DFT results

Task: estimate the B2GP-PLYP-D3(BJ)//ωB97X-D3(BJ) result for the gas-phase dissociative electron attachment e⁻ + MoCp2Br2 → MoCp2Br⁻ + Br (remark: not checked against measurements).
Answer: thermochemical threshold energy at 0 K 1.35 eV

Q: What does r²SCAN+rVV10 give for a free-standing (100) slab of polar orthorhombic (Pca21) HfO2 with 7 cation layers (polar axis along c, clean surfaces) (remark: not checked against measurements)?
A: The spacing between cation layers 1 and 2 (counted from the surface, mean of both faces) is 2.648 Å, the spacing between cation layers 2 and 3 (counted from the surface, mean of both faces) is 2.634 Å and the spacing between cation layers 3 and 4 (counted from the surface, mean of both faces) is 2.623 Å.

Q: What does r²SCAN+rVV10 give for Mn_6/h-BN monolayer (putative global minimum, unreacted with the surface) (remark: this method missed its lab check)?
A: The binding energy per atom against isolated adatoms (positive if bound) is 1.37 eV, the energy to detach one atom as an isolated adatom is 2.20 eV, the binding energy per atom against free atoms (positive if bound) is 1.54 eV, the energy to split into adsorbed clusters of 4 and 2 atoms is 3.43 eV and the energy to split into adsorbed clusters of 3 and 3 atoms is 4.09 eV.

Q: What does RPBE//rev-vdW-DF2 give for CH3NCH2(ads) → CH3NCH(ads) + H(ads) on Al-terminated RuAl(100)?
A: The activation barrier from the adsorbed reactant is 0.45 eV and the energy of the transition state relative to the gas-phase reactant is -0.45 eV.

Q: What does r²SCAN+rVV10 give for the etch step *TiF3 + *F → TiF4(g) (the Ti is an adatom, and takes F from the terrace) on Ti(0001) with 0.8 F per nm² on its terrace (1.19 nm² cell) (remark: r2SCAN+rVV10's magnetism here may be an artefact)?
A: The Ti-F distance at the transition state (a bond that the reaction forms) is 2.69 Å, the Ti-F distance at the transition state (a bond that the reaction breaks, shortest of 3) is 2.02 Å, the Ti-F distance at the transition state (a bond that the reaction breaks, longest of 3) is 4.06 Å and the lower bound on the transition state's imaginary frequency is 147 cm-1.

Task: estimate the PBE0-D3(BJ)//ωB97X-D3(BJ) result for gaseous In(C5Me5)Me2 (name: dimethyl(pentamethylcyclopentadienyl)indium) (remark: not checked against measurements).
Answer: vertical ionization energy 6.89 eV, adiabatic ionization energy 6.42 eV, adiabatic electron affinity (the anion is rearranged) 0.51 eV and anion vertical detachment energy (the anion is rearranged) 1.33 eV

Task: estimate the HSE06 on r²SCAN+rVV10 geometries result for calcium and silicon co-doped AlN, hexagonal BN-like polymorph with planarity enforced, 25% and 25% of cation sites respectively (stress-free, Al24Ca12Si12N48 SQS supercell, one configuration) (remark: not checked against measurements).
Answer: energy relative to the wurtzite phase 315.9 meV per formula unit

Q: What does LC-ωPBE + transition-state theory with a kT/h prefactor give for an N DB with two Ga back bonds and one Al back bond near the Si3N4/Al0.25Ga0.75N interfaces on the polar faces (0.8 Å into the Al0.25Ga0.75N from interface 2, the N face, (000-1), of Al0.25Ga0.75N against Si3N4, total charge 0, reaction: N• + H2 → N-H + H) (remark: one path at one site in one model; the released atom ends up bonded, not free; more than one step, with one saddle converged; not checked against measurements)?
A: The log10 of the zero-point-corrected forward rate per second (at 125 °C) is 7.7, the log10 of the zero-point-corrected forward rate per second (at 400 °C) is 10.0, the log10 of the zero-point-corrected reverse rate per second (at 125 °C) is 4.7 and the log10 of the zero-point-corrected reverse rate per second (at 400 °C) is 8.3.

Q: What does rev-vdW-DF2 give for the reaction Ru(C2H5)Cp(CO)2* → RuCp(CO)2* + C2H5* on Ru(0001)?
A: The Ru-C distance in the transition state (breaking bond) is 2.49 Å, the magnitude of the transition state's imaginary frequency (rigid slab) is 304 cm-1, the net Bader charge on the adsorbate in the transition state is -0.93 e and the zero-point correction to the forward barrier is -0.12 eV.

Q: What does a mean-field microkinetic model on r²SCAN+rVV10//rev-vdW-DF2 (worse than guessing on published processes) give for thermal ALD of Mo3Si on Si-terminated Mo3Si(110) from MoBr4, then SiH3Cl (doses: 10 Pa for 2 s then 100 Pa for 10 s, with 5 s purges) (remark: this model missed its lab check; growth from the precursor alone may be false; some by-products' volatility is assumed; self-limited growth, off the film's composition; the amount may depend on the film's assumed reach; the outcome rests on a by-product's vapour pressure, which is very unsure)?
A: The net Mo growth per cycle (400 °C) is 26 atoms/nm² and the net Si growth per cycle (400 °C) is 53 atoms/nm².

Task: estimate the rev-vdW-DF2//r²SCAN+rVV10 result for the reaction BuCN → C5H8N* + H* (by C-H scission; BuCN = pentanenitrile) on clean tungsten (110) surface (surface cell area 1.13 nm²) (remark: r2SCAN+rVV10 missed its lab check on barriers).
Answer: activation barrier (from the adsorbed state) 0.77 eV and transition-state energy (relative to the separated reactants) -2.89 eV

Q: What does CCSD(T)//ωB97X-D3(BJ) give for the gas-phase electron-impact dissociative ionization e + WOCl4 → WCl4⁺ + O + 2e (remark: not checked against measurements; some of this molecule's thresholds have a large triples correction)?
A: The thermochemical threshold energy at 0 K is 14.32 eV.

Task: estimate the harmonic transition-state theory on r²SCAN+rVV10//rev-vdW-DF2 result for CH3CH2CH2CH3* dissociation to CH3CH2CH2CH2* + H* at the (111) surface of iridium (remark: the same calculation in rev-vdW-DF2 missed its lab check on barriers).
Answer: log10 of the forward rate constant in s⁻¹ (200 °C) 7.6, log10 of the forward rate constant in s⁻¹ (300 °C) 8.4, log10 of the forward rate constant in s⁻¹ (400 °C) 8.9, log10 of the backward rate constant in s⁻¹ (300 °C, per site at unit coverages) 6.3 and log10 of the reaction probability per collision from the gas (300 °C) -1.4

Q: What does PBEsol give for α-PbO2-type TiO2 with 2 N for O and 1 O vacancy in 8 formula units (lowest arrangement found, stress-free) (remark: the same calculation in r2SCAN+rVV10 missed its lab check; the α-PbO2-type cell is partly reconstructed; these methods wrongly put other TiO2 phases below rutile; the α-PbO2-type cell's phonons weren't tested)?
A: The energy relative to the rutile phase is -43.5 meV per formula unit.

Q: What does r²SCAN+rVV10//rev-vdW-DF2 give for surface decomposition of C2H4* to CH2CH* + H* on the Si termination of tetragonal-phase MoSi2(112) (remark: not checked against measurements)?
A: The reaction energy (each species adsorbed separately) is 0.21 eV.

Task: estimate the ωB97M-V/SMD//B3LYP-D4 result for the wet-etch step in which HF(aq) and H3O⁺(aq) together cleave the B-O bond of B(OH)F-OSi(OH)3 (model cluster for borosilicate glass) (explicit solvation by 3 extra waters, 1 molar etchant in preassociated form, associative channel) (remark: this method missed its lab check; no saddle was found, so a constrained structure stands in for it).
Answer: electronic energy of the third transition state relative to the separated reactants (B-O breaks) -42.0 kJ/mol

Task: estimate the rev-vdW-DF2 result for hydrogenation of the surface acac ligand to Hacac* by CH3CH2OH*, leaving CH3CH2O*, on Rh(111) (Hacac: acetylacetone (enol), acac: acetylacetonate).
Answer: O-H distance in the transition state (breaking bond) 1.41 Å, O-H distance in the transition state (forming bond) 1.09 Å, magnitude of the transition state's imaginary frequency (rigid slab) 45 cm-1, net Bader charge on the adsorbate in the transition state -0.80 e and zero-point correction to the forward barrier -0.10 eV

Q: What does RPBE ΔSCF on r²SCAN+rVV10 geometries give for a surface Mo atom (bonded to 2 O and 10 Mo, and to O of the adsorbate; 1.1 Å below the adsorbate-free surface's top heavy atom) beside the adsorbed product of the step MeOH → OMe* + H* (MeOH dissociates at a bond to H) on Mo(110), with half a layer of O in threefold hollows (2×1) (coverage 0.89 per nm²) (remark: the product may have lower forms)?
A: The core-level Mo 3d5/2 binding energy (from the Fermi level, calibrated to one measured line) is 228.36 eV and the core-level Mo 3d5/2 binding-energy shift (relative to the substrate's own line) is 0.46 eV.

Q: What does harmonic transition-state theory on optB88-vdW//rev-vdW-DF2 give for the reaction Sc(CH3CH(CH2)CH3)Cp2* → Sc(CH3C(CH2)CH3)Cp2* + H* on Al/Sc-terminated Al3Sc(111) (remark: the same calculation in rev-vdW-DF2 missed its lab check on barriers; a pose with a barely broken bond is lower)?
A: The log10 of the forward rate constant in s⁻¹ (200 °C) is 9.1, the log10 of the forward rate constant in s⁻¹ (300 °C) is 10.0 and the log10 of the forward rate constant in s⁻¹ (400 °C) is 10.6.

Q: What does LAK on r²SCAN geometries give for a Ga atom (bonded to 5 O; 2.96 Å from the defect) at an O vacancy (charge +2; the missing O was bonded to 3 In; nearest metals In at 1.9 Å, In at 2.3 Å, In at 2.3 Å, Ga at 3.0 Å and Ga at 3.5 Å) in a-InGaZnO4 model prepared by cooling at 3 K/ps (remark: such values missed their lab check; a learned potential made the glass)?
A: The quadrupole coupling C_Q of ⁷¹Ga is 10.6 MHz.

Q: What does rev-vdW-DF2 give for Co(CH3C(O)CHC(CH2)O)(acac)* dissociation into Co(acac)* and CH3C(O)CHC(CH2)O* on Co/Si-terminated CoSi(100) (acac: acetylacetonate) (remark: this method puts whole depositions too far uphill)?
A: The reaction energy (each species adsorbed separately) is -0.81 eV.

Q: What does r²SCAN+rVV10 give for the reaction BH3(g) → BH2* + H* (dissociative adsorption) at the two atoms of the upper terrace's last dimer (bare Si and bare Si) on clean, stepped (001) surface of silicon (2×1, SB steps, rebonded edge) (4.73 nm² supercell) (remark: the steps were kept buckled, though a level form with spins is lower in some methods)?
A: The B-Si distance at the transition state (a bond that the reaction forms) is 1.97 Å, the H-Si distance at the transition state (a bond that the reaction forms) is 1.52 Å, the B-H distance at the transition state (a bond that the reaction breaks) is 1.98 Å and the lower bound on the transition state's imaginary frequency is 255 cm-1.

Task: estimate the ωB97X-D3(BJ) result for the gas-phase oxidative addition MoCp2 + CH3OH → MoH(CH3O)Cp2.
Answer: Hirshfeld charge on the Mo in the product 0.49 e

Q: What does r2SCAN give for substitutional Pb on the Si site in alpha-quartz silica in P3221, #154 (ground-state structure at each charge state q) (remark: not checked against measurements)?
A: The transition level above valence band (0/-1) is 3.70 eV, the pressure coefficient of the transition level's height above the valence band (0/-1) is 80 meV/GPa and the pressure coefficient of the transition level's depth below the conduction band (0/-1) is 13 meV/GPa.